DFT results

| formula | symmetry | system | theory | remark | result |
|---|---|---|---|---|---|
| CsKAgSb | P2₁/m, #11 | -3.6% biaxial strain in the (001) plane | HSE06 | - | maximum first-shell bond length around cesium 4.175 Å; strain perpendicular to the (001) plane 4.999 % |
| Cs₂Ga₂BrCl₅ | P1, #1 | +1% biaxial strain in the (001) plane | PBEsol | - | maximum first-shell bond length around cesium 3.889 Å; strain perpendicular to the (001) plane -0.356 % |
| CsNa₂Bi | Pmmn, #59 | - | HSE06 | - | maximum first-shell bond length around cesium 4.904 Å |
| CsCoS2 | Immm | - | r²SCAN | - | maximum first-shell bond length around cesium 4.392 Å |
| Cs₃H₂F | Immm, #71 | +0.75% biaxial strain in the (001) plane | r²SCAN | - | maximum first-shell bond length around cesium 3.198 Å; strain perpendicular to the (001) plane -0.517 % |
| CsH₂N | Cm, #8 | -1% biaxial strain in the (100) plane | r²SCAN | - | maximum first-shell bond length around cesium 3.533 Å; strain perpendicular to the (100) plane 1.209 % |
| gamma-CsPbI3 | Pnma | -0.8% uniaxial strain along [100] | HSE06 | - | maximum first-shell bond length around cesium 4.412 Å |
| Cs₂Bi₂O₅ | P1, #1 | -2.25% uniaxial strain along [100] | PBEsol | doubtful | maximum first-shell bond length around cesium 3.656 Å |
| Cs2TlCl3 | Immm | -1.5% biaxial strain in the (001) plane | HSE06 | - | maximum first-shell bond length around cesium 3.550 Å; strain perpendicular to the (001) plane 1.360 % |
| CsBeBrCl2 | Cc | -2.4% uniaxial strain along [100] | r²SCAN | - | maximum first-shell bond length around cesium 3.655 Å; average lateral strain 0.387 % |